4H-CSi [P6₃mc, #186], S replacing Si (SSi), 4H polytype, charge -1, spin 1/2, on the quasi-cubic site of Si, about Cs symmetry, nucleus: S with 3 C at 1.87 to 1.92 Å, part of the defect, 1.91 Å from the atom with the most spin by hybrid DFT (HSE06) => ³³S nuclear quadrupole coupling constant 48.1 MHz, η_Q 0.02, site spin magnetisation (Voronoi-cell integration) 0.139 electrons, integrated s spin density inside the atomic PAW sphere 0.123 electrons, integrated p spin density inside the atomic PAW sphere -0.006 electrons, d-projected spin magnetization within the atom's PAW sphere 0.022 electrons
Si, S–H defect pair (S_Si–Hᵢ), charge 0, spin 1/2, about C3v symmetry, nucleus: S with 3 Si at 2.33 to 2.34 Å, part of the defect, 2.33 Å from the atom with the most spin by r2SCAN on HSE06 geometries (remark: the cell is far too small for this state) => ³³S nuclear quadrupole coupling constant 23.4 MHz, site spin magnetisation (Voronoi-cell integration) 0.038 electrons